Simulation summary

[r2SCAN meta-GGA] ThInTe (P4/nmm): volume = 29.8 Å³ per atom